Calculated properties

Cu (111), bare, bis(ethylcyclopentadienyl)ruthenium adsorbed on a full inhibitor layer of butyltrihydroxysilane (bound by Si(nBu)(OH)3 → SiC4H11O3* + ½ H2; 5.4 per nm²), less one molecule per cell,, supercell area 1.48 nm², p_gas = 10 Pa by transition-state theory on r2SCAN+rVV10 (remark: not checked against measurements; the reference layer relaxed to a lower form; with estimated vibrations) -> log10 θeq of the intact molecule at 250 °C, neglecting reactions -9.8
TiN(100) (clean surface), reaction RuCpEt(CO)2 → Ru(C5H5)(CO)2* + Et* (RuCpEt(CO)2 = dicarbonyl(cyclopentadienyl)(ethyl)ruthenium) at a full inhibitor layer of aniline (bound by aniline → C6H6N* + ½ H2; 4.5 per nm²), less one molecule per cell,, A = 1.78 nm² per cell by optB88-vdW//r2SCAN+rVV10 (remark: not checked against measurements) -> ΔETS (vs. separated reactants) 0.37 eV, ΔE‡ (from the adsorbed state) 1.37 eV, ΔETS = ETS(with inhibitor) − ETS(without inhibitor), best site on each surface 0.66 eV, ΔE, separated reactants → adsorbed products -0.01 eV
OH-terminated amorphous SiO₂ (4.1 OH nm⁻²), (tert-butylimido)tris(dimethylamido)tantalum adsorbed on a full inhibitor layer of (dimethylamino)trimethylsilane (bound by SiMe3(NMe2) + H* → SiC3H9* + C2H7N; 2.8 per nm²), supercell area 1.45 nm², p_gas = 10 Pa by transition-state theory on ωB97M-V//r2SCAN+rVV10 (remark: not checked against measurements; one patch of a glass that a learned potential made; the slab has a lower form; with estimated vibrations) -> log10 θeq of the intact molecule at 250 °C, neglecting reactions -9.2
OH-terminated amorphous HfO₂ (6.7 OH nm⁻²), reaction O-H* + HfCp(OMe)3 → O-Hf(C5H5)(OMe)2* + MeOH (HfCp(OMe)3 = (cyclopentadienyl)trimethoxohafnium) at a full inhibitor layer of (dimethylamino)trimethylsilane (bound by SiMe3(NMe2) + H* → SiC3H9* + C2H7N; 2.5 per nm²), supercell area 1.19 nm², p_gas = 10 Pa by transition-state theory on r2SCAN+rVV10 (remark: not checked against measurements; one patch of a glass that a learned potential made; with estimated vibrations) -> Arrhenius activation energy of the reaction from the adsorbed state at 250 °C 0.98 eV, log10(A / s⁻¹) for the reaction from the adsorbed state at 250 °C 7.2, log10[k(250 °C)/s⁻¹] for the adsorbed precursor state reacting -2.3, log10 of the reverse rate constant in s⁻¹ at 250 °C 10.5, log10 γ (γ = reaction probability per collision) at 250 °C -13.1
Ru(0001) surface covered by a quarter monolayer of oxygen on hcp sites in a (2×2) pattern, reaction HfCp(NMe2)3 → C11H22HfN3* + H* (by C-H scission, on the surface's metal atoms; HfCp(NMe2)3 = (cyclopentadienyl)tris(dimethylamido)hafnium), A = 1.01 nm² per cell by optB88-vdW//r2SCAN+rVV10 (remark: r2SCAN+rVV10 missed its lab check on barriers; crowded by its periodic images; the adsorbed molecule has a nearly broken bond) -> ΔE‡ (from the adsorbed state) 0.66 eV
amorphous Al2O3 with 7.2 OH per nm², (cyclopentadienyl)indium adsorbed on a full inhibitor layer of (dimethylamino)trimethylsilane (bound by SiMe3(NMe2) + H* → SiC3H9* + C2H7N; 2.7 per nm²), less one molecule per cell,, 1.11 nm² cell by optB88-vdW//r2SCAN+rVV10 (remark: not checked against measurements; one patch of a glass that a learned potential made; the slab has a lower form) -> molecular adsorption energy, E(surface + molecule) − E(surface) − E(molecule) -1.04 eV
W (110), bare, reaction [C6H5O]* + MoCl5 → Cl* + [C6H5O]MoCl4* at a full inhibitor layer of phenol (bound by phenol → C6H5O* + ½ H2; 2.7 per nm²), A = 1.48 nm² per cell by r2SCAN+rVV10 -> Mo–O distance of the forming or breaking bond in the activated complex 2.83 Å, Mo–Cl distance of the forming or breaking bond in the activated complex 2.62 Å, Cl–W distance of the forming or breaking bond in the activated complex 3.18 Å
Si₀.₅Ge₀.₅(100) with OH on each dimer's Si and H on its Ge, on alternate sides of the row, reaction Ge-H* + Ru(EtCp)2 → Ge-Ru(EtCp)* + EtCpH (Ru(EtCp)2 = bis(ethylcyclopentadienyl)ruthenium), supercell area 1.22 nm², p_gas = 10 Pa by transition-state theory on r2SCAN+rVV10 (remark: not checked against measurements; one random arrangement of the alloy) -> Arrhenius activation energy for product desorption into the gas phase at 250 °C 1.67 eV, log10 of the product desorption prefactor in s⁻¹ (250 °C) 19.4, log10 of the desorption rate constant of the gaseous product in s⁻¹ at 250 °C 3.4
Mo(110), with half a layer of O in threefold hollows (2×1), inhibitor layer of aniline (bound by aniline → C6H6N* + ½ H2), 1.82 nm² cell by r2SCAN+rVV10 (remark: this method missed its lab check on layers' densities and losses) -> θ_sat, until sites run out or further molecules gain over 0.7 eV less than the first 3.9 molecules per nm²
amorphous-like RuO₂ layer on Ru(0001) with 3.8 surface OH per nm² (modelling Ru's native oxide), H2 adsorbed on a full inhibitor layer of acetic acid (bound by AcOH + OH* → C2H3O2* + H2O; 3.8 per nm²), supercell area 1.57 nm², p_gas = 10 Pa by transition-state theory on optB88-vdW//r2SCAN+rVV10 (remark: r2SCAN+rVV10 missed its lab check on layers' densities and losses; its electronic state is in doubt; one patch of a glass that a learned potential made) -> log10 θeq of the intact molecule at 250 °C, neglecting reactions -9.8
amorphous Si3N4 with 4.3 NH2 and 4.3 NH per nm², carrying the product of N-H* + Ru(cymene)(chd) → N-Ru(cymene)(chd·H)*, reaction Ru(cymene)(chd·H)* + H2 → RuH(cymene)(chd·H)* + H* (with that H on an atom that held the fragment), supercell area 1.16 nm², p_gas = 10 Pa by transition-state theory on rev-vdW-DF2//r2SCAN+rVV10 (remark: not checked against measurements; a lower path may exist; its edge-sharing tetrahedra may be unusually reactive; one patch of a glass that a learned potential made; the reference surface relaxed to a lower form; the slab has a lower form; the surface rearranged as it relaxed; with estimated vibrations) -> log10[k(250 °C)/s⁻¹] for the adsorbed precursor state reacting 1.3
distorted cubic TaN(100), bare, reaction Ru(dmbd)(CO)3 → RuC9H10O3* (in which its C bonds to the surface's N; Ru(dmbd)(CO)3 = tricarbonyl(2,3-dimethylbutadiene)ruthenium), A = 1.54 nm² per cell by optB88-vdW//r2SCAN+rVV10 (remark: not checked against measurements; a structure isn't fully relaxed; its electronic state is in doubt; the ideal slab's distortion is peculiar to this cell) -> ΔE, separated reactants → adsorbed products -2.48 eV